adsorbed O atom on suspended monolayer SnS with the puckered, black-phosphorus-like structure | dielectric-dependent range-separated hybrid r2SCAN (remark: one charge is never the lowest in HSE06 (negative U); a charge is only barely stable; such values missed their lab check) | trap level E<sub>t</sub> − E<sub>v</sub> (+1/0): 0.53 eV | trap depth E<sub>c</sub> − E<sub>t</sub> (+1/0): 2.56 eV | (+1/0) transition level referenced to vacuum: -5.14 eV
ferroelectric orthorhombic HfO<sub>2</sub>, silicon-silicon pair (Si<sub>Hf</sub>–Si<sub>Hf</sub>), most favourable atomic arrangement for each defect charge | r2SCAN (remark: not checked against measurements) | relaxation volume ΔV<sub>rel</sub> of the -2 charge state, Fermi energy at the valence band edge: 10.0 Å³ | relaxation volume in charge state -2 with the Fermi level at the conduction band minimum: 6.5 Å³ | slope of defect formation energy vs. (001) biaxial tensile strain, charge state -2, Fermi level at VBM: -202 meV/% | rate of change of formation energy with axial tensile strain, stress applied along [100] only, charge -2, electron chemical potential at the valence band maximum: -69 meV/%
diffusion of the interstitial H in bulk θ-CuAl2 | PBEsol (remark: not checked against measurements) | E<sub>m</sub>: 0.01 eV
reaction CH<sub>2</sub>C(CH<sub>2</sub>)O* + O* → CH<sub>2</sub>C(CH)O* + OH* on the Ru(10-15) surface | r2SCAN+rVV10//rev-vdW-DF2 (remark: not checked against measurements) | reaction energy for separately adsorbed reactants and products: 0.18 eV
amorphous InGaZnO4, In atom (with a share of the trapped electrons; neighbours O at 2.16, 2.35, 2.35 and 2.64 Å; nearest metal Ga at 3.28 Å; 3.98 Å from the defect) at interstitial H (charge -1; as a hydroxyl; nearest metals In at 2.4 Å, Zn at 2.5 Å, Ga at 2.6 Å, Zn at 2.9 Å and In at 3.0 Å) | r2SCAN (remark: not checked against measurements; a learned potential made the glass; the structure isn't a minimum in HSE06; it may ionize in a larger cell; metals trap two of the electrons, and in HSE06 such forms are almost never as stable as charge +1; without the cell's charged background, about 0.2 eV higher per unit of positive charge; with the core hole its sign may differ) | ΔE<sub>B</sub>(In 1s, initial state) with respect to the pristine-film In average: 0.11 eV | initial-state indium 1s core-electron binding energy minus that of the same atom without the defect: 0.10 eV
5-atom Mo cluster on α-SiO<sub>2</sub>(101) (cristobalite) with a surface F density of 4.9 nm⁻², most stable configuration found, no reaction with the surface | PBEsol (remark: the same calculation in r2SCAN+rVV10 missed its lab check; rests on an intact structure that is metastable against reacting with the surface; a cluster changed between flat and heaped in this method; the flat form may be barely stable, or a saddle; its magnetic state differs between methods) | E<sub>b</sub>/n relative to isolated adatoms (positive = attractive): 3.82 eV | detachment energy of one atom to an isolated adatom: 5.18 eV | formation energy per metal atom (reference: bulk metal): 3.24 eV | E<sub>bind</sub> per atom, free-atom reference (positive = stable): 3.88 eV | binding energy relative to separate adsorbed clusters of 3 and 2 atoms (positive if bound): 5.87 eV
Si (space group Fd-3m), in compression along [100], other stresses relaxed | r2SCAN | relative volume change at 0.8% compressive strain: -0.4 % | relative volume change at 2% compressive strain: -0.9 % | relative volume change at 4% compressive strain: -1.8 % | relative volume change at 6% compressive strain: -2.6 % | relative volume change at 8% compressive strain: -3.4 % | relative volume change at 10% compressive strain: -4.1 %
reaction Mo(CH2CHCH2)Cp(CO)* → MoCp(CO)* + CH2CHCH2* on Mo(111) | RPBE//rev-vdW-DF2 (remark: further bonds break past the saddle) | activation energy (E<sub>a</sub>) relative to the adsorbed reactant state: 0.41 eV